Q: What does rVV10 give for SnC2N2S2 (P-1) (remark: without LO-TO splitting)?
A: The highest zone-center phonon is 2072 cm⁻¹.